{"formula": "hexagonal AlTi₂C", "sg": "P6₃/mmc", "case": "point defect Ir(Ti)", "xc": "r2SCAN", "Bader charge of Ir [e]": -1.39, "magnetic moment of Ir [μB]": 0, "relaxation volume [Å³]": -7.2, "shortest Ir-C distance [Å]": 2.17, "shortest Ir-Al distance [Å]": 2.75}
{"formula": "cubic tungsten mononitride", "sg": "Pm3̄m", "case": "one extra Ir atom, in a W site, the original W pushed off it", "xc": "r2SCAN", "Bader charge of Ir [e]": 0.46, "magnetic moment of Ir [μB]": 0, "relaxation volume [Å³]": 7.6, "shortest Ir-N distance [Å]": 2.02}
{"formula": "an extra Ir atom in amorphous SiO2 with one OH group to six Si", "case": "charge +3, mean over cells' lowest sites", "xc": "r2SCAN", "remark": "the glass is a bond-switching model", "Bader charge of Ir [e]": 1.53, "net spin moment [μB]": 0.0}
{"formula": "trigonal ditantalum nitride", "sg": "P3̄1m", "case": "iridium diffusing by the vacancy mechanism, Ta-site substitutional–vacancy pair, vacancy also on the Ta site", "xc": "r2SCAN", "Bader charge of Ir (at the transition state) [e]": -0.74, "magnetic moment of Ir (at the transition state) [μB]": 0, "relaxation volume (at the transition state) [Å³]": -1.9, "shortest Ir-N distance (at the transition state) [Å]": 2.02}
{"formula": "an extra Ir atom in amorphous Na2Si2O5", "case": "charge +3, mean over cells' lowest sites", "xc": "r2SCAN", "remark": "a learned potential made the glass", "Bader charge of Ir [e]": 1.40, "net spin moment [μB]": 2}
{"formula": "tetragonal AlTiN₂", "sg": "I4₁/amd", "case": "diffusion of interstitial iridium, ordered phase of the alloy", "xc": "r2SCAN", "Bader charge of Ir (in the lowest state) [e]": -0.88, "magnetic moment of Ir (in the lowest state) [μB]": 0, "relaxation volume (in the lowest state) [Å³]": 28.7, "shortest Ir-N distance (in the lowest state) [Å]": 1.96, "shortest Ir-Al distance (in the lowest state) [Å]": 2.18, "shortest Ir-Ti distance (in the lowest state) [Å]": 2.39}
{"formula": "clean Ir(111) surface", "case": "surface Ir atom (bonded to H and 9 Ir, and to C of the adsorbate; 0.1 Å above the adsorbate-free surface's top heavy atom) beside reacted dicobalt hexacarbonyl tert-butylacetylene (split into C10H9Co2O4 (on Ir), 2 × CO (on Ir) and H (on Ir)), at a coverage of 0.63/nm²", "xc": "r2SCAN on r2SCAN+rVV10 geometries", "remark": "other products may be lower", "Bader charge of Ir (ground state) [e]": 0.11, "Bader charge of Ir (with the core hole, counting its charge) [e]": -0.05}
{"formula": "interstitially incorporated Ir in amorphous AlN", "case": "charge 0 e, most stable site in each amorphous cell, cell-averaged", "xc": "r2SCAN", "remark": "a learned potential made the glass", "Bader charge of Ir [e]": -0.83, "net spin moment [μB]": 1}
{"formula": "interstitially incorporated Ir in amorphous Y₂Si₂O₇", "case": "charge state q = +1, arithmetic mean over cells", "xc": "r2SCAN", "remark": "a learned potential made the glass", "Bader charge of Ir (at the start of migration) [e]": 0.45, "net spin moment (at the start of migration) [μB]": 0.0, "distance from Ir to its nearest atom (at the start of migration) [Å]": 2.03, "strain energy of the glass (at the start of migration) [eV]": 1.16}